DFT results

Cd₇Al (No. 123) by DFT-PBEsol (remark: without LO-TO splitting) → top zone-centre optical mode 167 cm-1